HSE06 ΔSCF on r2SCAN+rVV10 geometries run on hydroxylated α-cristobalite SiO₂(101) (single silanols, 4.9 OH/nm²), surface O atom (bonded to H and Si, and to Ti of the adsorbate; 0.1 Å above the adsorbate-free surface's top heavy atom; one of 2 alike) beside intact adsorbed TiF4, coverage 0.61 per nm² (remark: its lab check passed, but had no case like this) finished: core-level O 1s binding energy (from the vacuum level of the adsorbate-free surface, calibrated to one measured line) = 539.50 eV, core-level O 1s binding-energy shift (relative to the substrate's own line) = 1.55 eV